First-principles data

Task: estimate the DFT-r2SCAN result for AlVNb in Imma, No. 74.
Answer: formation energy -0.3 eV/atom

Q: What does DFT-r2SCAN give for Sc2TeSe3 in P1, No. 1?
A: The maximum first-shell bond length around selenium is 2.790 Å.

Q: What does EAM (force field) give for PdTiZr in P4/nmm, No. 129 (biaxial ε∥ = +0.8%, (001) plane) (remark: doubtful: it relaxed to a cell whose proportions differ from the given one's by over 8%)?
A: The atomic volume is 19 Å³/atom.

Q: What does DFT-PBEsol give for AlIn4PAs4 in R3m, No. 160?
A: The softest optical mode frequency at q = 0 (negative if unstable) is 32.80 cm^-1.

Q: What does PET-MAD-S 1.6 (machine-learned potential) give for Mo5ZrC6 in P4/mmm, No. 123?
A: The softest optical mode frequency at q = 0 (negative if unstable) is -112.7 cm^-1.

Q: What does DFT-r2SCAN give for SbGaO3 in Pcca, No. 54?
A: The atomic volume is 13 Å³/atom.

Q: What does PET-OMat-S (machine-learned potential) give for In5P4As in I-4, No. 82?
A: The arithmetic mean of the Voigt and Reuss shear moduli is 30.31 GPa, the Young's modulus (Voigt–Reuss–Hill average) is 76.99 GPa, the C11 is 89.46 GPa, the C12 is 35.15 GPa, the C13 is 42.71 GPa and the C33 is 82.47 GPa.

Task: estimate the DFT-r2SCAN result for GeSi3 in C2/m.
Answer: atomic volume 21 Å³/atom